DFT results

At the PBE0-D3(BJ)//ωB97X-D3(BJ) level, gaseous GeH(GeH3) (name: (germyl)hydridogermanium) (remark: not checked against measurements) shows an adiabatic ionization energy of 8.12 eV, a vertical electron affinity of 1.52 eV, an AEA of 1.67 eV and a VDE (anion) of 1.71 eV.

According to HSE06 (partly with r2SCAN force constants) + T-matrix and Boltzmann transport, a B dopant on an Al site in AlAs (neutral defects at 1e20 cm⁻³) (remark: the same calculation in r2SCAN missed its lab check) has a 300 K lattice thermal conductivity with phonon MFPs boundary-limited to 20 nm of 7.50 W/m-K, a 300 K lattice thermal conductivity with phonon MFPs boundary-limited to 100 nm of 17.3 W/m-K and a 300 K lattice thermal conductivity with phonon MFPs boundary-limited to 1000 nm of 36.4 W/m-K.

At the HSE06 on r2SCAN geometries level, an O atom (bonded to 2 In and 2 Zn; 3.36 Å from the defect) at interstitial H (charge +1; as a hydroxyl; nearest metals Zn at 2.5 Å, Zn at 2.7 Å, Zn at 2.8 Å, In at 2.9 Å and Ga at 3.6 Å) in a-In–Ga–Zn–O with cation ratio In:Ga:Zn = 4:2:3 (remark: such values missed their lab check; a learned potential made the glass) shows a C_Q(¹⁷O) of 4.03 MHz.

According to HSE06 on r2SCAN geometries, an In atom (bonded to 5 O; 2.99 Å from the defect) at interstitial H (charge +1; as a hydroxyl; nearest metals In at 2.6 Å, In at 2.7 Å, In at 2.9 Å, In at 3.0 Å and In at 3.2 Å) in amorphous In-Zn oxide (In:Zn = 5:1) (remark: such values missed their lab check, which had only other elements; a learned potential made the glass) has a ¹¹⁵In quadrupolar coupling constant C_Q of 317 MHz.

At the r2SCAN+rVV10 level, isolated Rh atom on substrate-free single-layer h-BN with a 21.8° misorientation tilt boundary of pentagons and heptagons having homonuclear N-N bonds (adsorption from the upper side, 96 sheet atoms per supercell) (remark: the cell has a second, opposite boundary) shows an ε_HOMO relative to E_vac on the atom's side of -4.02 eV and a lowest unoccupied eigenvalue aligned to the electrostatic vacuum potential on the atom's side of -2.62 eV.

According to HSE06, the vacancy-P pair (V_{Si}–P_{Ge}) in zinc-blende SiGe (an ordered alloy, charge -2, spin 1/2, about Cs symmetry, nucleus: Ge with 3 Si at 2.42 to 2.47 Å, with the most spin, mean of 2 alike) (remark: the isotropic part lacks core polarization) has a ⁷³Ge Fermi contact hyperfine interaction of -215 MHz and a b(⁷³Ge) (hyperfine tensor with A∥ = a + 2b) of -8.22 MHz.

At the r2SCAN-D4//ωB97X-D3(BJ) level, the gas-phase ion-pair formation e⁻ + InMe(OH) → InMe⁺ + OH⁻ + e⁻ (remark: not checked against measurements) shows a thermochemical threshold at 0 K of 8.23 eV.

At the transition-state theory on PBEsol with r2SCAN+rVV10's prefactor level, a single Cu adatom on Ir-substituted W(110) (Ir in 1/4 of the top layer) (remark: not checked against measurements; the added element's arrangement is assumed) shows a surface-diffusion hop rate per path, lowest-barrier direction, 25 °C of 230000 s⁻¹, a surface-diffusion hop rate per path, lowest-barrier direction, 100 °C of 5.5e+06 s⁻¹, a surface-diffusion hop rate per path, lowest-barrier direction, 250 °C of 2.1e+08 s⁻¹ and a surface-diffusion hop rate per path, lowest-barrier direction, 400 °C of 1.6e+09 s⁻¹.

According to rev-vdW-DF2, an adatom of Al on free-standing monolayer h-BN (remark: not checked against measurements) has an E_f(q = 0), μ_Al = μ(fcc Al) of 3.03 eV.

According to r2SCAN+rVV10, one Re atom on a free-standing octahedral (1T) SnS2 monolayer missing one S atom from the upper face and a nearest S atom from the lower face (transition state for permeation through the layer) (remark: the top is a crossing of two electronic states) has an energy required to deform the sheet of 3.05 eV.

At the HISS level, the F-vacancy pair (F_{i}–V_{Si}) in Si (total magnetization (μB): 1 for q = 0, 2 for q = -1) (remark: the spin is unsure; from an extrapolated curve; such barriers missed their lab check, and real ones can be far lower) shows a classical electron capture barrier at charge 0 from the configuration coordinate diagram of 0.00 eV.

At the HISS level, V_O–N complex near the a-Al2O3/a-InGaZn4O7 interface (0.1 Å deep in a-Al2O3, measured from interface 1) (remark: one site in one model; not checked against measurements) shows a N binding energy at fixed charge state q = +1 (free-atom reference, positive = bound) of 4.22 eV, a N binding energy at fixed charge state q = 0 (free-atom reference, positive = bound) of 4.97 eV and a binding energy of N relative to a free N atom (positive if bound), Fermi level at the CBM of amorphous InGaZn4O7 of 6.33 eV.

According to r2SCAN+rVV10, an undercoordinated Si atom with three C neighbours near the interface of 4H-SiC/SiO2 on the polar faces of the 4H-SiC (0.8 Å into the 4H-SiC from interface 1, the Si face, (0001), of 4H-SiC against SiO2, total charge 0, reaction: Si• + NH3 → Si-NH2 + H) (remark: one path at one site in one model; an end point may not be fully relaxed; not checked against measurements) has a final-state energy relative to the isolated neutral dangling bond and gas-phase NH3 of 1.65 eV.

At the detailed balance with unit sticking on r2SCAN+rVV10//rev-vdW-DF2 level, CH3OH adsorbed on the Mo(321) surface (remark: the same calculation in rev-vdW-DF2 missed its lab check on binding energies) shows a log10 k_des (s⁻¹) at 200 °C of 4.1, a log10 k_des (s⁻¹) at 300 °C of 6.2 and a log10 k_des (s⁻¹) at 400 °C of 7.6.

At the r2SCAN level, Ga2O3 (C2/m) (β-gallia-type structure, axes b < c < a, β = 104°, in tension along [100], other stresses relaxed) shows a small-strain Young's modulus of 166 GPa.

At the PBE0-D3(BJ)//ωB97X-D3(BJ) level, gaseous NF2Br (name: bromodifluoroamine) (remark: not checked against measurements; not a one-electron transition, so may not be a spectrum's first strong band) shows a VDE of the anion (dissociated into weakly bound fragments) of 3.39 eV.

At the HSE06 on r2SCAN geometries level, a Zn atom (bonded to 4 O; 3.00 Å from the defect) at interstitial H (charge -1; as a hydroxyl; nearest metals Zn at 2.5 Å, Zn at 2.5 Å, Zn at 2.6 Å, Zn at 2.8 Å and Zn at 3.0 Å) in a-In–Ga–Zn–O with cation ratio In:Ga:Zn = 1:3:6 (remark: such values missed their lab check; a learned potential made the glass; it may ionize in a larger cell; metals trap two of the electrons, and in HSE06 such forms are almost never as stable as charge +1) shows a ⁶⁷Zn C_Q of -17.4 MHz.

According to r2SCAN+rVV10, one H2 molecule in amorphous-phase Si3N4 (site of lowest insertion energy in one supercell, nearest atom of the unperturbed glass 2.55 Å from its center, tightest contact H–N 2.20 Å, thermal motion neglected) (remark: a learned potential made the glass; for the intact gas, which may also react with the glass) has a QTAIM charge of the molecule of -0.02 e, a separation of the bonded atoms in the molecule of 0.753 angstrom, a greatest distance moved by any atom of the glass of 0.04 angstrom and a host strain energy of 0.02 eV.

At the PBEsol level, rock-salt GaN doped with 4.17 at.% Y (cation basis) (stress-free, Ga46Y2N48 SQS supercell, one configuration) (remark: not checked against measurements) shows a lattice constant a of 4.255 angstrom.

At the CCSD(T)//ωB97X-D3(BJ) level, the gas-phase dissociation CrCl3 → CrCl2 + Cl (remark: not checked against measurements; some of this molecule's thresholds have a large triples correction) shows a ΔE_diss(0 K) of 2.93 eV.

At the RPBE ΔSCF on r2SCAN+rVV10 geometries level, a surface Ru atom (bonded to 3 H and 9 Ru, and to O of the adsorbate; 0.1 Å above the adsorbate-free surface's top heavy atom; one of 2 alike) beside intact adsorbed RuO4 on Ru(0001), with a full layer of H in fcc hollows (coverage 0.99 per nm²) (remark: its lab check passed, but had no case like this; at best metastable, as a reacted form is lower) shows an E_B(Ru 3d5/2) (E_F = 0, calibrated to one experimental line) of 279.98 eV and a Ru 3d5/2 core-level shift with respect to the substrate line of -0.02 eV.

At the r2SCAN+rVV10 level, the clean C(100)-(2×1) surface of diamond, with symmetric dimers, after uptake of 2.0 H atoms/nm² (A = 1.01 nm² per surface cell) (remark: r2SCAN+rVV10's magnetism here may be an artefact) shows a mean Bader charge of added H bonded to 1 C of 0.03 e and a mean length of the H-C bonds formed by added H with C coordination number 1 of 1.090 angstrom.

According to r2SCAN+rVV10, the reaction HBr(g) → HBr(surface, split or whole) on initially bare bixbyite In2O3(111) surface at an adsorbed HBr coverage of 6.8 nm⁻² (A = 1.78 nm² per surface cell) (remark: not checked against measurements; a rebuilt layer, which a real surface needn't reach) has a coverage-averaged reaction energy, 0 → this coverage of -1.85 eV and an average reaction energy from 5.1 per nm² to this coverage of -1.40 eV.

At the transition-state theory on HSE06-D3(BJ)//r2SCAN+rVV10 level, the reaction O-[C4H12NSi]* + TiCl4 → O-TiCl3* + [C4H12NSi]Cl at a full inhibitor layer of bis(dimethylamino)dimethylsilane (bound by SiMe2(NMe2)2 + H* → SiC4H12N* + C2H7N; 2.1 per nm²) on amorphous SiO2 with 4.1 OH per nm² (1.45 nm² cell, gas at 10 Pa) (remark: not checked against measurements; one patch of a glass that a learned potential made; the slab has a lower form; with estimated vibrations) shows a log₁₀ of the net reaction rate per surface site (s⁻¹) at 150 °C, side reactions ignored of -13.2, a log₁₀ of the net reaction rate per surface site (s⁻¹) at 250 °C, side reactions ignored of -10.8 and a log₁₀ of the net reaction rate per surface site (s⁻¹) at 350 °C, side reactions ignored of -9.1.

According to rev-vdW-DF2//r2SCAN+rVV10, the reaction Mo(PhEt)2 → Mo(PhEt)* + PhEt (Mo(PhEt)2 = bis(ethylbenzene)molybdenum) on amorphous Al2O3 with 7.2 OH per nm² (2.22 nm² cell) (remark: r2SCAN+rVV10 missed its lab check on barriers; a lower path may exist; one patch of a glass that a learned potential made; other bonds change too; the saddle may be that of another motion; the slab has a lower form) has an activation barrier relative to the adsorbed state of 2.25 eV and an apparent activation energy relative to the separated reactants of 1.29 eV.

At the r2SCAN on PBEsol geometries level, randomly placed Ru vacancies in cubic RuSi (#221) (Ru-site fraction 24%, overall site fraction 11.8/100) shows an approximate relative contribution of silicon to the PDOS at E_F of 19 % and an approximate relative contribution of ruthenium to the PDOS at E_F of 80 %.

According to optB88-vdW//rev-vdW-DF2, surface decomposition of CH3CNC(CH2)CH2* to CH2C(CH2)NCCH2* + H* on the Al termination of θ-CuAl2(001) (remark: the same calculation in rev-vdW-DF2 missed its lab check; the surface itself rearranges) has a forward barrier E_a,fwd, referenced to the adsorbed reactant of 0.92 eV.

According to RPBE//r2SCAN+rVV10, initially unpassivated NiAl(110) with bromine adsorbed to an areal density of 17.3 atoms/nm² (A = 0.92 nm² per surface cell) (remark: a rebuilt layer, which a real surface needn't reach; r2SCAN+rVV10 missed its lab check on level shifts) has a surface work function of 5.04 eV and a work function shift with respect to the unmodified surface of 0.42 eV.

At the r2SCAN+rVV10 level, the reaction Si-N + H2O → Si-OH + H-N of one molecule with one Si-N bond in amorphous SiOCN with 11 at.% H (Si40O40N18C10H14 model) (one representative bond, length 1.76 Å, reacting Si center with 2 O and 2 N neighbors, departing N with 3 Si at 119° and 124° relative to the bond) (remark: barely checked against measurements; the glass is a bond-switching model; probably about 0.2 eV too low, to judge by coupled cluster on molecules) shows an E_act with respect to the molecule's most favorable state next to the bond of 2.01 eV.

At the r2SCAN+rVV10 level, the reaction O-H* + SiMe3(NEt2) → O-SiMe3* + HNEt2 (SiMe3(NEt2) = (diethylamino)trimethylsilane) on amorphous HfO2 with 6.7 OH per nm² (1.19 nm² cell) (remark: not checked against measurements; one patch of a glass that a learned potential made) shows a ΔE_r for forming the adsorbed products from the non-interacting reactants of -1.36 eV, an overall reaction energy, separated reactants to separated products of -0.78 eV, an overall reaction energy, separated reactants to separated products (annealed surface) of -0.88 eV and an energy of desorption of the volatile product of 0.59 eV.

According to r2SCAN, an O atom (neighbours Ga at 1.86 Å (which has 4 O), Ga at 1.98 Å (5 O), In at 2.23 Å (5 O), In at 2.26 Å (5 O); 2.31 Å from the defect) at an O vacancy holding one H (charge +1; as H on metal; the missing O was bonded to 3 In; nearest metals In at 1.9 Å, In at 2.2 Å, In at 2.3 Å, Ga at 2.9 Å and Ga at 3.5 Å) in amorphous InGaZnO4 quenched at 3 K/ps (remark: such values missed their lab check; a learned potential made the glass) has a C_Q(¹⁷O) of -1.83 MHz and a quadrupolar asymmetry parameter η_Q of 0.39.

According to rev-vdW-DF2, the reaction Ta(NH2)* → Ta* + NH2* on N-terminated ε-TaN(10-11) (remark: this method missed its lab check) has a forward barrier E_a,fwd, referenced to the adsorbed reactant of 0.99 eV.